Simulation summary

chalcopyrite ZnSiAs2 / r²SCAN / κ_ph,a (300 K, r2SCAN BTE): 22.56 W/(m·K) / b-axis κ_l at room temperature obtained by solving the BTE with the r²SCAN functional: 22.56 W/(m·K) / c-axis lattice thermal conductivity at room temperature from the Boltzmann transport equation with r2SCAN: 20.80 W/(m·K) / phonon mean free path at which the normalized cumulative κ_L reaches 0.5 (BTE with r2SCAN, T = 300 K): 254.0 nm / isotropic average of the lattice thermal conductivity tensor at room temperature without isotopic disorder (phonon Boltzmann equation, r2SCAN meta-GGA): 22.85 W/(m·K) / Γ_4ph/Γ_total of heat-carrying phonons (r2SCAN, 300 K): 9.5 %; vs experimental value: thermal conductivity = 0.14 W/(cm K) (300 K), thermal conductivity = 14 W/(m K) (298 K)
trigonal YCu2ScTe4 (P3m1) / HSE06 / theoretical E_g: 0.9 eV
MgSnO3 (R3c) / a fit to the RPA's screening (on r²SCAN's bands) / inverse screening length: 1.43 Å⁻¹
hexagonal Ti10In3Sb3 (P-62m) / the bands' velocities (r²SCAN, with PBEsol's spin-orbit correction) / plasma energy ħω_p (r2SCAN): 1.88 eV